With rev-vdW-DF2, we obtain for Ru(Me-amd)(CO)2 adsorbed on Ru/Si-terminated CsCl-type RuSi(110) (Me-amd: N,N'-dimethylacetamidinate) a Ru-N bond length within the adsorbate of 2.14 Å, a longest Ru-C bond length within the adsorbate of 2.00 Å and a longest C-O bond length within the adsorbate of 1.18 Å.